Crystal	Symmetry	Functional	Result
C12H10O2PbS2	P21/c	r2SCAN+rVV10	density-of-states mass md* for holes 3.0 m_0; Nv at 300 K 1.3e+20 cm⁻³; energy spacing of the two uppermost valence bands 0.00 eV
Ca1 Pt6 Sc5	Cmmm, #65	r²SCAN	real part of the dielectric constant at a wavelength of 633 nm -6.3; absorptive part ε2 of the complex permittivity for 633 nm light 8.6